DFT results

CaMgGeO4 (Pnma) by r2SCAN meta-GGA -> lattice thermal conductivity along a at 300 K by the Boltzmann equation in r2SCAN 5.09 W/(m K), lattice thermal conductivity along b at 300 K by the Boltzmann equation in r2SCAN 7.41 W/(m K), lattice thermal conductivity along c at 300 K by the Boltzmann equation in r2SCAN 7.97 W/(m K), free path beyond which half of the heat is carried at 300 K by the Boltzmann equation in r2SCAN 43.7 nm, mean lattice thermal conductivity with one isotope of each element at 300 K by the Boltzmann equation in r2SCAN 6.94 W/(m K), share of the heat-carrying phonons' scattering that is by four-phonon collisions at 300 K by the Boltzmann equation in r2SCAN 3.2 %
In$_4$Sb$_3$P (Pmm2) by r2SCAN meta-GGA (remark: without scattering by electrons) -> lattice thermal conductivity along a at 300 K by the Boltzmann equation in r2SCAN 11.23 W/(m K), lattice thermal conductivity along b at 300 K by the Boltzmann equation in r2SCAN 10.48 W/(m K), lattice thermal conductivity along c at 300 K by the Boltzmann equation in r2SCAN 9.52 W/(m K), mean lattice thermal conductivity with one isotope of each element at 300 K by the Boltzmann equation in r2SCAN 10.45 W/(m K), lattice thermal conductivity in its best direction at 300 K by the Boltzmann equation in r2SCAN 11.23 W/(m K)
Cu$_2$ZnGeTe$_2$S$_2$ (C2) by r2SCAN+rVV10 -> lattice thermal conductivity along a at 300 K by the Boltzmann equation in r2SCAN 6.63 W/(m K), lattice thermal conductivity along b at 300 K by the Boltzmann equation in r2SCAN 6.93 W/(m K), lattice thermal conductivity along c at 300 K by the Boltzmann equation in r2SCAN 7.19 W/(m K), free path beyond which half of the heat is carried at 300 K by the Boltzmann equation in r2SCAN 138.2 nm, mean lattice thermal conductivity with one isotope of each element at 300 K by the Boltzmann equation in r2SCAN 6.98 W/(m K), share of the heat-carrying phonons' scattering that is by four-phonon collisions at 300 K by the Boltzmann equation in r2SCAN 12.7 %
PdSi$_{64}$ (P$\bar{4}$3m) by r2SCAN meta-GGA -> lattice thermal conductivity along a at 300 K by the Boltzmann equation in r2SCAN 7.67 W/(m K), lattice thermal conductivity along b at 300 K by the Boltzmann equation in r2SCAN 7.67 W/(m K), lattice thermal conductivity along c at 300 K by the Boltzmann equation in r2SCAN 7.67 W/(m K), free path beyond which half of the heat is carried at 300 K by the Boltzmann equation in r2SCAN 11.1 nm, mean lattice thermal conductivity with one isotope of each element at 300 K by the Boltzmann equation in r2SCAN 7.83 W/(m K), share of the heat-carrying phonons' scattering that is by four-phonon collisions at 300 K by the Boltzmann equation in r2SCAN 7.1 %
thorium tungstate (C2/c) by r2SCAN meta-GGA -> lattice thermal conductivity along a at 300 K by the Boltzmann equation in r2SCAN 1.05 W/(m K), lattice thermal conductivity along b at 300 K by the Boltzmann equation in r2SCAN 0.83 W/(m K), lattice thermal conductivity along c at 300 K by the Boltzmann equation in r2SCAN 1.02 W/(m K), free path beyond which half of the heat is carried at 300 K by the Boltzmann equation in r2SCAN 2.0 nm, mean lattice thermal conductivity with one isotope of each element at 300 K by the Boltzmann equation in r2SCAN 1.01 W/(m K), share of the heat-carrying phonons' scattering that is by four-phonon collisions at 300 K by the Boltzmann equation in r2SCAN 41.4 %
In$_2$SnS (I$\bar{4}$2d) by r2SCAN+rVV10 (remark: without scattering by electrons) -> lattice thermal conductivity along a at 300 K by the Boltzmann equation in r2SCAN 4.41 W/(m K), lattice thermal conductivity along b at 300 K by the Boltzmann equation in r2SCAN 4.41 W/(m K), lattice thermal conductivity along c at 300 K by the Boltzmann equation in r2SCAN 4.13 W/(m K), mean lattice thermal conductivity with one isotope of each element at 300 K by the Boltzmann equation in r2SCAN 4.35 W/(m K), lattice thermal conductivity in its best direction at 300 K by the Boltzmann equation in r2SCAN 4.41 W/(m K)
Li2InAlSe4 (I-4) by r2SCAN+rVV10 -> lattice thermal conductivity along a at 300 K by the Boltzmann equation in r2SCAN 6.03 W/(m K), lattice thermal conductivity along b at 300 K by the Boltzmann equation in r2SCAN 6.03 W/(m K), lattice thermal conductivity along c at 300 K by the Boltzmann equation in r2SCAN 8.33 W/(m K), free path beyond which half of the heat is carried at 300 K by the Boltzmann equation in r2SCAN 104.3 nm, mean lattice thermal conductivity with one isotope of each element at 300 K by the Boltzmann equation in r2SCAN 6.99 W/(m K), share of the heat-carrying phonons' scattering that is by four-phonon collisions at 300 K by the Boltzmann equation in r2SCAN 13.0 %
PbFCl-type barium fluoride bromide by r2SCAN meta-GGA -> lattice thermal conductivity along a at 300 K by the Boltzmann equation in r2SCAN 2.65 W/(m K), lattice thermal conductivity along b at 300 K by the Boltzmann equation in r2SCAN 2.65 W/(m K), lattice thermal conductivity along c at 300 K by the Boltzmann equation in r2SCAN 1.73 W/(m K), free path beyond which half of the heat is carried at 300 K by the Boltzmann equation in r2SCAN 11.2 nm, mean lattice thermal conductivity with one isotope of each element at 300 K by the Boltzmann equation in r2SCAN 2.36 W/(m K), share of the heat-carrying phonons' scattering that is by four-phonon collisions at 300 K by the Boltzmann equation in r2SCAN 15.0 %
BaNd2ZnS5 (I4/mcm) by r2SCAN meta-GGA -> lattice thermal conductivity along a at 300 K by the Boltzmann equation in r2SCAN 1.42 W/(m K), lattice thermal conductivity along b at 300 K by the Boltzmann equation in r2SCAN 1.42 W/(m K), lattice thermal conductivity along c at 300 K by the Boltzmann equation in r2SCAN 1.37 W/(m K), free path beyond which half of the heat is carried at 300 K by the Boltzmann equation in r2SCAN 19.1 nm, mean lattice thermal conductivity with one isotope of each element at 300 K by the Boltzmann equation in r2SCAN 1.41 W/(m K), share of the heat-carrying phonons' scattering that is by four-phonon collisions at 300 K by the Boltzmann equation in r2SCAN 9.0 %
Cd$_2$Ge$_2$As$_3$P (C2) by r2SCAN+rVV10 -> lattice thermal conductivity along a at 300 K by the Boltzmann equation in r2SCAN 6.86 W/(m K), lattice thermal conductivity along b at 300 K by the Boltzmann equation in r2SCAN 7.31 W/(m K), lattice thermal conductivity along c at 300 K by the Boltzmann equation in r2SCAN 7.29 W/(m K), free path beyond which half of the heat is carried at 300 K by the Boltzmann equation in r2SCAN 219.8 nm, mean lattice thermal conductivity with one isotope of each element at 300 K by the Boltzmann equation in r2SCAN 7.26 W/(m K), share of the heat-carrying phonons' scattering that is by four-phonon collisions at 300 K by the Boltzmann equation in r2SCAN 13.0 %
ScSe$_2$ (C2/m) by r2SCAN meta-GGA -> lattice thermal conductivity along a at 300 K by the Boltzmann equation in r2SCAN 2.80 W/(m K), lattice thermal conductivity along b at 300 K by the Boltzmann equation in r2SCAN 7.65 W/(m K), lattice thermal conductivity along c at 300 K by the Boltzmann equation in r2SCAN 6.70 W/(m K), free path beyond which half of the heat is carried at 300 K by the Boltzmann equation in r2SCAN 29.7 nm, mean lattice thermal conductivity with one isotope of each element at 300 K by the Boltzmann equation in r2SCAN 5.86 W/(m K), share of the heat-carrying phonons' scattering that is by four-phonon collisions at 300 K by the Boltzmann equation in r2SCAN 8.2 %
La$_3$NS$_3$ (Pnma) by r2SCAN meta-GGA -> lattice thermal conductivity along a at 300 K by the Boltzmann equation in r2SCAN 1.30 W/(m K), lattice thermal conductivity along b at 300 K by the Boltzmann equation in r2SCAN 3.60 W/(m K), lattice thermal conductivity along c at 300 K by the Boltzmann equation in r2SCAN 1.40 W/(m K), free path beyond which half of the heat is carried at 300 K by the Boltzmann equation in r2SCAN 14.8 nm, mean lattice thermal conductivity with one isotope of each element at 300 K by the Boltzmann equation in r2SCAN 2.11 W/(m K), share of the heat-carrying phonons' scattering that is by four-phonon collisions at 300 K by the Boltzmann equation in r2SCAN 5.4 %
hafnium carbodiimide (Pbcn) by r2SCAN meta-GGA -> lattice thermal conductivity along a at 300 K by the Boltzmann equation in r2SCAN 2.76 W/(m K), lattice thermal conductivity along b at 300 K by the Boltzmann equation in r2SCAN 1.44 W/(m K), lattice thermal conductivity along c at 300 K by the Boltzmann equation in r2SCAN 1.58 W/(m K), free path beyond which half of the heat is carried at 300 K by the Boltzmann equation in r2SCAN 14.7 nm, mean lattice thermal conductivity with one isotope of each element at 300 K by the Boltzmann equation in r2SCAN 1.93 W/(m K), share of the heat-carrying phonons' scattering that is by four-phonon collisions at 300 K by the Boltzmann equation in r2SCAN 36.9 %
AgAlSnSe$_4$ (I$\bar{4}$) by r2SCAN+rVV10 -> lattice thermal conductivity along a at 300 K by the Boltzmann equation in r2SCAN 1.97 W/(m K), lattice thermal conductivity along b at 300 K by the Boltzmann equation in r2SCAN 1.97 W/(m K), lattice thermal conductivity along c at 300 K by the Boltzmann equation in r2SCAN 2.10 W/(m K), free path beyond which half of the heat is carried at 300 K by the Boltzmann equation in r2SCAN 62.1 nm, mean lattice thermal conductivity with one isotope of each element at 300 K by the Boltzmann equation in r2SCAN 2.03 W/(m K), share of the heat-carrying phonons' scattering that is by four-phonon collisions at 300 K by the Boltzmann equation in r2SCAN 18.5 %
Ga$_2$SnTe (I$\bar{4}$2d) by r2SCAN+rVV10 -> lattice thermal conductivity along a at 300 K by the Boltzmann equation in r2SCAN 9.71 W/(m K), lattice thermal conductivity along b at 300 K by the Boltzmann equation in r2SCAN 9.71 W/(m K), lattice thermal conductivity along c at 300 K by the Boltzmann equation in r2SCAN 8.45 W/(m K), free path beyond which half of the heat is carried at 300 K by the Boltzmann equation in r2SCAN 146.1 nm, mean lattice thermal conductivity with one isotope of each element at 300 K by the Boltzmann equation in r2SCAN 9.45 W/(m K), share of the heat-carrying phonons' scattering that is by four-phonon collisions at 300 K by the Boltzmann equation in r2SCAN 13.0 %
ZnBe$_3$Te$_4$ (P$\bar{4}$3m) by r2SCAN+rVV10 -> lattice thermal conductivity along a at 300 K by the Boltzmann equation in r2SCAN 26.14 W/(m K), lattice thermal conductivity along b at 300 K by the Boltzmann equation in r2SCAN 26.14 W/(m K), lattice thermal conductivity along c at 300 K by the Boltzmann equation in r2SCAN 26.14 W/(m K), free path beyond which half of the heat is carried at 300 K by the Boltzmann equation in r2SCAN 152.3 nm, mean lattice thermal conductivity with one isotope of each element at 300 K by the Boltzmann equation in r2SCAN 29.73 W/(m K), share of the heat-carrying phonons' scattering that is by four-phonon collisions at 300 K by the Boltzmann equation in r2SCAN 8.0 %